First-principles data

formula  symmetry  system  functional  calculated maximum gap around the Fermi energy [eV]  calculated energy gap between occupied and unoccupied states [eV]
Pb3SSeTe  P21/m  P substituting for Se, 1 in 4  HSE06  1.040  0.000
Ga₃Al₄PAs₆  Cm, no. 8  -  HSE06  2.120  2.120